| Crystal | Space group | Case | Theory | Remark | Calculated VBM–CBM gap [eV] | measured |
|---|---|---|---|---|---|---|
| NaCl-type LiBr | - | external pressure of 1.5 GPa | PW91 | - | 5.14 | LiBr (rock salt, Fm-3m) at ambient pressure: band gap = 7.6 eV (mostly low-temperature values) |
| Bi2OTe2 | - | sheet | HSE06@PBE | - | 1.02 | - |
| Ge4S7Se | P3m1 | - | HSE06 | doubtful: the step to a band edge, which was taken from another method's bands, may not hold here | 0.29 | - |
| Mg2GeSiO6 | Cc | - | PBEsol | - | 3.29 | - |
| anti-Ruddlesden–Popper Ca4As2O | I4/mmm | uniaxially strained by +1% along [001] | HSE06@PBE | - | 2.15 | - |
| HfTi2SiO8 | C2/m | - | PW91 | - | 1.74 | - |
| indium aluminum nitride (InAlN2) | P-6m2 | - | PBEsol | - | 0.60 | Al0.5In0.5N (alloy, wurtzite, P63mc): optical gap = 2.56 eV (film, sputtered on sapphire, degenerate n-type 10^20-10^21 cm-3, Burstein-Moss shifted) |
| SnC3O8 | C2 | on the lattice of GeC3O8 | PBEsol | - | 3.12 | - |
| Al4PSb3 | Amm2 | constrained to the Ga4PSb3 lattice | HSE06 | - | 0.99 | - |
| FeOCl | P2/c | -1% uniaxial strain along [100] | rVV10 | - | 0.15 | unstrained FeOCl (Pmmn): band gap = 1.9 eV |
| In4As3Sb | P3m1 | - | PBEsol | - | 0.00 | - |
| titanium germanide (TiGe) | F-43m | - | GW (G0W0 from PBEsol) | doubtful: the step to a band edge, which was taken from another method's bands, may not hold here | 0.42 | - |
| ZrMoN2 | P-3m1 | +2% uniaxial strain along [0001] | PBE | - | 0.00 | - |
| GeSi3O8 | C2 | +1.2% uniaxial strain along [010] | GLLB-SC | - | 8.29 | - |
| yttrium aluminum oxide (YAlO3) | R-3c | (0001) biaxial strain, ε∥ = +3%, ε⊥ = 0 | HSE06@PBE | - | 6.52 | - |
| NiP2SnSe6 | C2 | - | rev-vdW-DF2 | - | 0.00 | - |